First-principles data

sapphire (Al2O3), N_O–H_i center, charge +1, spin 1/2, about C1 symmetry, nucleus: Al with 5 O at 1.83 to 1.94 Å, 1 N at 1.93 Å and 1 H at 2.06 Å, 1.93 Å from the atom with the most spin | HSE06 hybrid DFT (remark: the isotropic part lacks core polarization) | isotropic ²⁷Al hyperfine coupling a: -18.1 MHz | axial ²⁷Al hyperfine coupling b (A∥ = a + 2b): 1.84 MHz
wurtzite AlN in P63mc, O on N's site next to a vacancy of Al, charge -1, spin 1/2, about C1 symmetry, nucleus: Al with 4 N at 1.86 to 1.89 Å, 1.86 Å from the atom with the most spin | DD-PBE0 on HSE06 geometries (remark: the isotropic part lacks core polarization) | isotropic ²⁷Al hyperfine coupling a: -29.2 MHz | axial ²⁷Al hyperfine coupling b (A∥ = a + 2b): 1.42 MHz
orthorhombic HfO2 in Pca2_1, No. 29, Al_Hf defect, charge +1, spin 1, about C1 symmetry, nucleus: Al with 6 O at 1.92 to 2.02 Å, part of the defect, 1.96 Å from the atom with the most spin | PBEsol on HSE06 geometries (remark: a lower, rearranged state exists; the electron may be partly the host's own; the isotropic part lacks core polarization) | isotropic ²⁷Al hyperfine coupling a: -17.4 MHz | axial ²⁷Al hyperfine coupling b (A∥ = a + 2b): -0.17 MHz
sinoite (Si2N2O), Al_Si–V_N center, charge -1, spin 1/2, about C1 symmetry, nucleus: Al with 1 O at 1.73 Å and 2 N at 1.85 to 1.86 Å, part of the defect, 2.69 Å from the atom with the most spin | HSE06 hybrid DFT (remark: the isotropic part lacks core polarization) | isotropic ²⁷Al hyperfine coupling a: -39.6 MHz | axial ²⁷Al hyperfine coupling b (A∥ = a + 2b): 5.28 MHz
α-quartz SiO2 in P3_221, No. 154, Al_Si–Al_Si center, charge -1, spin 1/2, about C1 symmetry, nucleus: Al with 4 O at 1.70 to 1.81 Å, part of the defect, 1.81 Å from the atom with the most spin | DD-PBE0 on HSE06 geometries (remark: the isotropic part lacks core polarization) | isotropic ²⁷Al hyperfine coupling a: -27.2 MHz | axial ²⁷Al hyperfine coupling b (A∥ = a + 2b): 1.23 MHz
monoclinic InGaZnO4 in P2/m, No. 10, Al_Ga–N_O center, Ga and Zn ordered in rows, charge +2, spin 1/2, on the O site with 2 Ga and 2 Zn at a mean 1.99 Å, about Cs symmetry, nucleus: Al with 4 O at 1.76 to 2.04 Å and 1 N at 1.85 Å, part of the defect, 1.85 Å from the atom with the most spin | DD-PBE0 on HSE06 geometries (remark: the isotropic part lacks core polarization) | isotropic ²⁷Al hyperfine coupling a: -15.0 MHz | axial ²⁷Al hyperfine coupling b (A∥ = a + 2b): 0.90 MHz